Calculated properties

Q: What does PBEsol give for a lanthanum aluminum germanide(110) slab (space group I4₁md) (6.2-Å-thick slab)?
A: The work function is 3.27 eV.

Q: What does PBE give for Zn_Bi in Bi₂DyO₄Cl (space group P4/mmm) (sublattice concentration 1/8)?
A: The calculated widest gap near the Fermi level is 0.246 eV and the calculated gap between filled and empty levels is 0.000 eV.